Formula, Space group, System, Method, Result
Ta5Ga2As, Fmmm, -, G0W0 from r²SCAN, G0W0 quasiparticle lifetime of electrons 2 eV above the Fermi level 9.0 fs; electron IMFP at 2 eV (G0W0) 2.8 nm; electron IMFP at 5 eV (G0W0) 0.5 nm; quasihole lifetime at 2 eV from one-shot GW 6.6 fs; hot-hole inelastic mean free path λ_h at 2 eV from one-shot GW 1.2 nm
Au5ZnIn, Cmcm, -, G0W0 from r²SCAN, G0W0 quasiparticle lifetime of electrons 2 eV above the Fermi level 16.9 fs; electron IMFP at 2 eV (G0W0) 15.1 nm; electron IMFP at 5 eV (G0W0) 3.49 nm; quasihole lifetime at 2 eV from one-shot GW 17.1 fs; hot-hole inelastic mean free path λ_h at 2 eV from one-shot GW 11.4 nm
trigonal tin ditelluride (SnTe₂), P3̄m1, -, G0W0 from r²SCAN, G0W0 quasiparticle lifetime of electrons 2 eV above the Fermi level 13.5 fs; electron IMFP at 2 eV (G0W0) 7.4 nm; electron IMFP at 5 eV (G0W0) 2.4 nm; quasihole lifetime at 2 eV from one-shot GW 4.3 fs; hot-hole inelastic mean free path λ_h at 2 eV from one-shot GW 4.3 nm
hexagonal Co₃U₂Si, P6₃/mmc, start: r²SCAN, G0W0 from r²SCAN, G0W0 quasiparticle lifetime of electrons 2 eV above the Fermi level 2.4 fs; electron IMFP at 2 eV (G0W0) 0.2 nm; quasihole lifetime at 2 eV from one-shot GW 4.8 fs; hot-hole inelastic mean free path λ_h at 2 eV from one-shot GW 0.5 nm; electron IMFP at 5 eV (G0W0) 0.4 nm
cubic Rh₂Sr, Fd3̄m, -, G0W0 from r²SCAN, G0W0 quasiparticle lifetime of electrons 2 eV above the Fermi level 6.0 fs; electron IMFP at 2 eV (G0W0) 2.8 nm; electron IMFP at 5 eV (G0W0) 0.9 nm; quasihole lifetime at 2 eV from one-shot GW 2.0 fs; hot-hole inelastic mean free path λ_h at 2 eV from one-shot GW 0.6 nm
ThSi2-type barium digermanide, -, -, G0W0 from r²SCAN, G0W0 quasiparticle lifetime of electrons 2 eV above the Fermi level 7.2 fs; electron IMFP at 2 eV (G0W0) 4.3 nm; electron IMFP at 5 eV (G0W0) 1.4 nm; quasihole lifetime at 2 eV from one-shot GW 3.1 fs; hot-hole inelastic mean free path λ_h at 2 eV from one-shot GW 1.4 nm
MgTi4C3, R-3m, -, G0W0 from r²SCAN, G0W0 quasiparticle lifetime of electrons 2 eV above the Fermi level 6.0 fs; electron IMFP at 2 eV (G0W0) 1.3 nm; electron IMFP at 5 eV (G0W0) 0.4 nm; quasihole lifetime at 2 eV from one-shot GW 7.7 fs; hot-hole inelastic mean free path λ_h at 2 eV from one-shot GW 2.8 nm
hexagonal VMgB₄, P6/mmm, -, G0W0 from r²SCAN, G0W0 quasiparticle lifetime of electrons 2 eV above the Fermi level 5.0 fs; electron IMFP at 2 eV (G0W0) 1.3 nm; electron IMFP at 5 eV (G0W0) 0.9 nm; quasihole lifetime at 2 eV from one-shot GW 9.4 fs; hot-hole inelastic mean free path λ_h at 2 eV from one-shot GW 3.9 nm
Ni4GaGe3, Pmc21, -, G0W0 from r²SCAN, G0W0 quasiparticle lifetime of electrons 2 eV above the Fermi level 9.1 fs; electron IMFP at 2 eV (G0W0) 5.5 nm; electron IMFP at 5 eV (G0W0) 1.5 nm; quasihole lifetime at 2 eV from one-shot GW 5.5 fs; hot-hole inelastic mean free path λ_h at 2 eV from one-shot GW 0.5 nm
tetragonal ZrGeTe, P4/nmm, -, G0W0 from r²SCAN, G0W0 quasiparticle lifetime of electrons 2 eV above the Fermi level 10.5 fs; electron IMFP at 2 eV (G0W0) 3.9 nm; electron IMFP at 5 eV (G0W0) 1.2 nm; quasihole lifetime at 2 eV from one-shot GW 11.9 fs; hot-hole inelastic mean free path λ_h at 2 eV from one-shot GW 4.6 nm
cubic ordered Mg₀.₅Zn₀.₅Ag, Fm3̄m, -, G0W0 from r²SCAN, G0W0 quasiparticle lifetime of electrons 2 eV above the Fermi level 16.3 fs; electron IMFP at 2 eV (G0W0) 18.6 nm; electron IMFP at 5 eV (G0W0) 4.7 nm; quasihole lifetime at 2 eV from one-shot GW 10.0 fs; hot-hole inelastic mean free path λ_h at 2 eV from one-shot GW 11.6 nm
tetragonal Ir₃Ni, I4/mmm, -, G0W0 from r²SCAN, G0W0 quasiparticle lifetime of electrons 2 eV above the Fermi level 4.1 fs; electron IMFP at 2 eV (G0W0) 3.3 nm; electron IMFP at 5 eV (G0W0) 1.9 nm; quasihole lifetime at 2 eV from one-shot GW 2.8 fs; hot-hole inelastic mean free path λ_h at 2 eV from one-shot GW 1.1 nm